Compound	Method	Shortest Al–Ta bond length between adsorbate and surface [Å]	Shortest bond from adsorbate Al to surface Al [Å]	Shortest F–Al bond length between adsorbate and surface [Å]	Adsorbate Al–F bond length [Å]	Adsorbate Al–I bond length [Å]
AlF₂I(ads) on Al₃Ta(110) with Al termination	rev-vdW-DF2	2.71	2.81	1.93	1.83	2.55